First-principles data

Q: What does vdW-DF-cx give for Ba₂CoSi in R3m, No. 160?
A: The enthalpy of formation is -0.20 eV per atom.